Calculated properties

ordered CdS$_{0.75}$Se$_{0.25}$ in P-4m2, neutral Se monovacancy (V$_\text{Se}$), supercell of 32 atoms by evGW0@r2SCAN => theoretical maximum gap around the Fermi energy 2.228 eV, theoretical highest occupied to lowest unoccupied eigenvalue gap 2.228 eV
SnGe6Si in I-4 by HSE => theoretical maximum gap around the Fermi energy 0.687 eV, theoretical highest occupied to lowest unoccupied eigenvalue gap 0.687 eV